DFT results

the noncentrosymmetric orthorhombic Pca2₁ polymorph of HfO2 ((101) film at 0% biaxial strain, uniform polarization reversal with the polar and spacer layers swapping roles) was studied in r2SCAN+rVV10 (remark: this method missed its lab check; real films switch at far lower fields), where its E_c (intrinsic, max. path slope, forward) equals 16.2 MV/cm and its intrinsic coercive field for backward switching, from the steepest slope of the energy path equals 16.2 MV/cm.
Within DFT (PBEsol), Gd,Ti-codoped polar orthorhombic (Pca2_1) HfO2 with Gd on 12.5% and Ti on 6.25% of the cation sites and compensating vacancies on 3.12% of the O sites (stress-free, one quasi-random Hf26Gd4Ti2O62 cell, uniform polarization reversal with oxygen crossing the cation planes, through Pbcm) (remark: the same calculation in r2SCAN+rVV10 missed its lab check; the polar phase is strongly distorted; real films switch at far lower fields) is found to have an E_c (intrinsic, max. path slope, forward) of 16.3 MV/cm and an intrinsic coercive field for backward switching, from the steepest slope of the energy path of 25.9 MV/cm.
Within r2SCAN+rVV10, neodymium-doped HfO2 in the polar Pca2_1 phase, Nd on 12.5% of cation sites with compensating V_O on 3.12% of O sites (stress-free, one quasi-random Hf28Nd4O62 cell, uniform polarization reversal with oxygen crossing the cation planes, through Pbcm) (remark: this method missed its lab check; the polar phase is strongly distorted; includes an atom's hop to another site; real films switch at far lower fields) is found to have an E_c (intrinsic, max. path slope, forward) of 17.1 MV/cm and an intrinsic coercive field for backward switching, from the steepest slope of the energy path of 17.9 MV/cm.
Within DFT (PBEsol), AlN (wurtzite), Zn content 25% and Ti content 25% of cation sites (stress-free, one quasi-random Al24Zn12Ti12N48 cell, uniform polarization reversal through the layered hexagonal structure) (remark: the same calculation in r2SCAN+rVV10 missed its lab check; real films switch at far lower fields) is found to have an E_c (intrinsic, max. path slope, forward) of 13.1 MV/cm and an intrinsic coercive field for backward switching, from the steepest slope of the energy path of 12.1 MV/cm.
Within DFT (PBEsol), polar orthorhombic (Pca21) Hf0.5Zr0.5O2 ((111) film at +1% biaxial strain, one quasi-random Hf16Zr16O64 cell, uniform polarization reversal with oxygen crossing the cation planes, through Pbcm) (remark: the same calculation in r2SCAN+rVV10 missed its lab check; real films switch at far lower fields) is found to have an E_c (intrinsic, max. path slope, forward) of 16.4 MV/cm and an intrinsic coercive field for backward switching, from the steepest slope of the energy path of 16.5 MV/cm.
Within r2SCAN+rVV10, polar orthorhombic (Pca21) Hf0.5Zr0.5O2 with B on 12.5% of the cation sites and compensating vacancies on 3.12% of the O sites (stress-free, one quasi-random Hf14Zr14B4O62 cell, uniform polarization reversal with oxygen crossing the cation planes, through Pbcm) (remark: this method missed its lab check; real films switch at far lower fields) is found to have an E_c (intrinsic, max. path slope, forward) of 40.0 MV/cm and an intrinsic coercive field for backward switching, from the steepest slope of the energy path of 44.4 MV/cm.
Within r2SCAN+rVV10, polar orthorhombic HfO2 with Ce substituting for 6.25% of the cations ((111) film at +3% biaxial strain, one quasi-random Hf30Ce2O64 cell, uniform polarization reversal with oxygen crossing the cation planes, through Pbcm) (remark: this method missed its lab check; real films switch at far lower fields) is found to have an E_c (intrinsic, max. path slope, forward) of 17.5 MV/cm and an intrinsic coercive field for backward switching, from the steepest slope of the energy path of 17.8 MV/cm.
the polar Pca2₁ phase of ZrO2 with 6.25 cat.% Sc and 6.25 cat.% Nb (stress-free, one quasi-random Zr28Sc2Nb2O64 cell, uniform polarization reversal through the tetragonal structure) was studied in DFT (PBEsol) (remark: the same calculation in r2SCAN+rVV10 missed its lab check; real films switch at far lower fields), where its E_c (intrinsic, max. path slope, forward) equals 10.0 MV/cm and its intrinsic coercive field for backward switching, from the steepest slope of the energy path equals 10.8 MV/cm.
the noncentrosymmetric orthorhombic Pca2₁ polymorph of ZrO2 ((001) film at +3% biaxial strain, uniform polarization reversal with oxygen crossing the cation planes, through Pbcm) was studied in DFT (PBEsol) (remark: the same calculation in r2SCAN+rVV10 missed its lab check; real films switch at far lower fields), where its E_c (intrinsic, max. path slope, forward) equals 13.9 MV/cm and its intrinsic coercive field for backward switching, from the steepest slope of the energy path equals 13.8 MV/cm.
polar orthorhombic ZrO2 with Ti substituting for 6.25% of the cations ((001) film at -3% biaxial strain, one quasi-random Zr30Ti2O64 cell, uniform polarization reversal with the polar and spacer layers swapping roles) was studied in DFT (PBEsol) (remark: the same calculation in r2SCAN+rVV10 missed its lab check; real films switch at far lower fields), where its E_c (intrinsic, max. path slope, forward) equals 12.4 MV/cm and its intrinsic coercive field for backward switching, from the steepest slope of the energy path equals 12.3 MV/cm.
scandium-doped ZrO2 in the polar Pca2_1 phase, Sc on 6.25% of cation sites with compensating V_O on 1.56% of O sites ((111) film at -3% biaxial strain, one quasi-random Zr30Sc2O63 cell, uniform polarization reversal with the polar and spacer layers swapping roles) was studied in DFT (PBEsol) (remark: the same calculation in r2SCAN+rVV10 missed its lab check; real films switch at far lower fields), where its E_c (intrinsic, max. path slope, forward) equals 11.4 MV/cm and its intrinsic coercive field for backward switching, from the steepest slope of the energy path equals 8.7 MV/cm.
wurtzite-type GaN ((0001) film at +2% biaxial strain, uniform polarization reversal through the layered hexagonal structure) was studied in DFT (r2SCAN) (remark: the same calculation in r2SCAN+rVV10 missed its lab check; real films switch at far lower fields), where its E_c (intrinsic, max. path slope, forward) equals 39.5 MV/cm and its intrinsic coercive field for backward switching, from the steepest slope of the energy path equals 39.5 MV/cm.
Within DFT (PBEsol), polar orthorhombic (Pca21) ZrO2 with Lu on 12.5% of the cation sites and Nb on 12.5% of the cation sites (stress-free, one quasi-random Zr24Lu4Nb4O64 cell, uniform polarization reversal with oxygen crossing the cation planes, through Pbcm) (remark: the same calculation in r2SCAN+rVV10 missed its lab check; real films switch at far lower fields) is found to have an E_c (intrinsic, max. path slope, forward) of 14.6 MV/cm and an intrinsic coercive field for backward switching, from the steepest slope of the energy path of 15.2 MV/cm.
gadolinium-doped ZrO2 in the polar Pca2_1 phase, Gd on 6.25% of cation sites with compensating V_O on 1.56% of O sites ((001) film at +2% biaxial strain, one quasi-random Zr30Gd2O63 cell, uniform polarization reversal through the tetragonal structure) was studied in r2SCAN+rVV10 (remark: this method missed its lab check; the tetragonal structure is no minimum here, so the path may pass by others; real films switch at far lower fields), where its E_c (intrinsic, max. path slope, forward) equals 5.9 MV/cm and its intrinsic coercive field for backward switching, from the steepest slope of the energy path equals 4.7 MV/cm.
polar orthorhombic ZrO2 with Ce substituting for 18.8% of the cations (stress-free, one quasi-random Zr26Ce6O64 cell, uniform polarization reversal with the polar and spacer layers swapping roles) was studied in DFT (PBEsol) (remark: the same calculation in r2SCAN+rVV10 missed its lab check; real films switch at far lower fields), where its E_c (intrinsic, max. path slope, forward) equals 5.2 MV/cm and its intrinsic coercive field for backward switching, from the steepest slope of the energy path equals 4.6 MV/cm.
Within DFT (r2SCAN), wurtzite Al0.67Sc0.33N with La on 8.33% of the cation sites ((0001) film at +2% biaxial strain, one quasi-random Al28Sc16La4N48 cell, uniform polarization reversal through the layered hexagonal structure) (remark: the same calculation in r2SCAN+rVV10 missed its lab check; real films switch at far lower fields) is found to have an E_c (intrinsic, max. path slope, forward) of 19.8 MV/cm and an intrinsic coercive field for backward switching, from the steepest slope of the energy path of 20.9 MV/cm.
Within r2SCAN+rVV10, polar orthorhombic (Pca21) ZrO2 with Sr on 6.25% of the cation sites and compensating vacancies on 3.12% of the O sites (stress-free, one quasi-random Zr30Sr2O62 cell, uniform polarization reversal with oxygen crossing the cation planes, through Pbcm) (remark: this method missed its lab check; real films switch at far lower fields) is found to have an E_c (intrinsic, max. path slope, forward) of 15.1 MV/cm and an intrinsic coercive field for backward switching, from the steepest slope of the energy path of 15.1 MV/cm.
Within r2SCAN+rVV10, polar orthorhombic HfO2 with Ce substituting for 9.38% of the cations (stress-free, one quasi-random Hf29Ce3O64 cell, uniform polarization reversal with the polar and spacer layers swapping roles) (remark: this method missed its lab check; another path to the same state is lower; real films switch at far lower fields) is found to have an E_c (intrinsic, max. path slope, forward) of 15.2 MV/cm and an intrinsic coercive field for backward switching, from the steepest slope of the energy path of 15.2 MV/cm.
Y-substituted wurtzite Al0.67Sc0.33N (8.33% cation-site substitution) ((0001) film at -2% biaxial strain, one quasi-random Al28Sc16Y4N48 cell, uniform polarization reversal through the layered hexagonal structure) was studied in DFT (LDA) (remark: the same calculation in r2SCAN+rVV10 missed its lab check; real films switch at far lower fields), where its E_c (intrinsic, max. path slope, forward) equals 56.1 MV/cm and its intrinsic coercive field for backward switching, from the steepest slope of the energy path equals 52.5 MV/cm.
polar orthorhombic (Pca21) Hf0.5Zr0.5O2 with Ge on 6.25% of the cation sites ((111) film at +2% biaxial strain, one quasi-random Hf15Zr15Ge2O64 cell, uniform polarization reversal with oxygen crossing the cation planes, through Pbcm) was studied in DFT (r2SCAN) (remark: the same calculation in r2SCAN+rVV10 missed its lab check; real films switch at far lower fields), where its E_c (intrinsic, max. path slope, forward) equals 21.4 MV/cm and its intrinsic coercive field for backward switching, from the steepest slope of the energy path equals 19.0 MV/cm.
gallium-doped Hf0.5Zr0.5O2 in the polar Pca2_1 phase, Ga on 6.25% of cation sites with compensating V_O on 1.56% of O sites ((001) film at -1% biaxial strain, one quasi-random Hf15Zr15Ga2O63 cell, uniform polarization reversal through the tetragonal structure) was studied in r2SCAN+rVV10 (remark: this method missed its lab check; real films switch at far lower fields), where its E_c (intrinsic, max. path slope, forward) equals 7.7 MV/cm and its intrinsic coercive field for backward switching, from the steepest slope of the energy path equals 5.2 MV/cm.
the polar Pca2₁ phase of ZrO2 with 6.25 cat.% La and 6.25 cat.% Nb (stress-free, one quasi-random Zr28La2Nb2O64 cell, uniform polarization reversal with oxygen crossing the cation planes, through Pbcm) was studied in DFT (r2SCAN) (remark: the same calculation in r2SCAN+rVV10 missed its lab check; real films switch at far lower fields), where its E_c (intrinsic, max. path slope, forward) equals 14.0 MV/cm and its intrinsic coercive field for backward switching, from the steepest slope of the energy path equals 13.4 MV/cm.
Y,Sc-codoped polar orthorhombic (Pca2_1) ZrO2 with Y on 6.25% and Sc on 6.25% of the cation sites and compensating vacancies on 3.12% of the O sites (stress-free, one quasi-random Zr28Y2Sc2O62 cell, uniform polarization reversal with oxygen crossing the cation planes, through Pbcm) was studied in DFT (r2SCAN) (remark: the same calculation in r2SCAN+rVV10 missed its lab check; a more distorted form of the stress-free polar phase is lower; real films switch at far lower fields), where its E_c (intrinsic, max. path slope, forward) equals 17.9 MV/cm and its intrinsic coercive field for backward switching, from the steepest slope of the energy path equals 17.9 MV/cm.
Within DFT (LDA), the polar Pca2₁ phase of Hf0.5Zr0.5O2 with 3.12 cat.% Y and 3.12 cat.% Ta (stress-free, one quasi-random Hf15Zr15YTaO64 cell, uniform polarization reversal with the polar and spacer layers swapping roles) (remark: the same calculation in r2SCAN+rVV10 missed its lab check; another path to the same state is lower; real films switch at far lower fields) is found to have an E_c (intrinsic, max. path slope, forward) of 19.5 MV/cm and an intrinsic coercive field for backward switching, from the steepest slope of the energy path of 19.6 MV/cm.
polar orthorhombic ZrO2 with Ce substituting for 9.38% of the cations (stress-free, one quasi-random Zr29Ce3O64 cell, uniform polarization reversal with the polar and spacer layers swapping roles) was studied in DFT (PBEsol) (remark: the same calculation in r2SCAN+rVV10 missed its lab check; real films switch at far lower fields), where its E_c (intrinsic, max. path slope, forward) equals 7.4 MV/cm and its intrinsic coercive field for backward switching, from the steepest slope of the energy path equals 6.8 MV/cm.
Within DFT (r2SCAN), magnesium-doped ZrO2 in the polar Pca2_1 phase, Mg on 3.12% of cation sites with compensating V_O on 1.56% of O sites ((001) film at -3% biaxial strain, one quasi-random Zr31MgO63 cell, uniform polarization reversal through the tetragonal structure) (remark: the same calculation in r2SCAN+rVV10 missed its lab check; real films switch at far lower fields) is found to have an E_c (intrinsic, max. path slope, forward) of 9.2 MV/cm and an intrinsic coercive field for backward switching, from the steepest slope of the energy path of 7.7 MV/cm.
Within DFT (LDA), polar orthorhombic (Pca21) Hf0.5Zr0.5O2 with Ce on 6.25% of the cation sites ((111) film at -1% biaxial strain, one quasi-random Hf15Zr15Ce2O64 cell, uniform polarization reversal through the tetragonal structure) (remark: the same calculation in r2SCAN+rVV10 missed its lab check; real films switch at far lower fields) is found to have an E_c (intrinsic, max. path slope, forward) of 10.6 MV/cm and an intrinsic coercive field for backward switching, from the steepest slope of the energy path of 11.6 MV/cm.
calcium-doped ZrO2 in the polar Pca2_1 phase, Ca on 3.12% of cation sites with compensating V_O on 1.56% of O sites ((001) film at -2% biaxial strain, one quasi-random Zr31CaO63 cell, uniform polarization reversal with the polar and spacer layers swapping roles) was studied in DFT (PBEsol) (remark: the same calculation in r2SCAN+rVV10 missed its lab check; real films switch at far lower fields), where its E_c (intrinsic, max. path slope, forward) equals 8.4 MV/cm and its intrinsic coercive field for backward switching, from the steepest slope of the energy path equals 6.7 MV/cm.
Within r2SCAN+rVV10, polar orthorhombic (Pca21) Hf0.5Zr0.5O2 with La on 6.25% of the cation sites and compensating vacancies on 1.56% of the O sites ((111) film at -1% biaxial strain, one quasi-random Hf15Zr15La2O63 cell, uniform polarization reversal with the polar and spacer layers swapping roles) (remark: this method missed its lab check; real films switch at far lower fields) is found to have an E_c (intrinsic, max. path slope, forward) of 8.7 MV/cm and an intrinsic coercive field for backward switching, from the steepest slope of the energy path of 5.4 MV/cm.
the polar Pca2₁ phase of ZrO2 with 12.5 cat.% Y and 6.25 cat.% Mo (stress-free, one quasi-random Zr26Y4Mo2O64 cell, uniform polarization reversal with the polar and spacer layers swapping roles) was studied in DFT (LDA) (remark: the same calculation in r2SCAN+rVV10 missed its lab check; real films switch at far lower fields), where its E_c (intrinsic, max. path slope, forward) equals 8.6 MV/cm and its intrinsic coercive field for backward switching, from the steepest slope of the energy path equals 10.0 MV/cm.
In-doped wurtzite AlN with In on 8.33% of cation sites, confined to alternate (0001) planes (stress-free, Al44In4N48 cell, uniform polarization reversal through the layered hexagonal structure) was studied in DFT (PBEsol) (remark: the same calculation in r2SCAN+rVV10 missed its lab check; real films switch at far lower fields), where its E_c (intrinsic, max. path slope, forward) equals 31.3 MV/cm and its intrinsic coercive field for backward switching, from the steepest slope of the energy path equals 31.3 MV/cm.
Within DFT (PBEsol), barium-doped HfO2 in the polar Pca2_1 phase, Ba on 3.12% of cation sites with compensating V_O on 1.56% of O sites ((111) film at +1% biaxial strain, one quasi-random Hf31BaO63 cell, uniform polarization reversal with the polar and spacer layers swapping roles) (remark: the same calculation in r2SCAN+rVV10 missed its lab check; real films switch at far lower fields) is found to have an E_c (intrinsic, max. path slope, forward) of 13.7 MV/cm and an intrinsic coercive field for backward switching, from the steepest slope of the energy path of 12.2 MV/cm.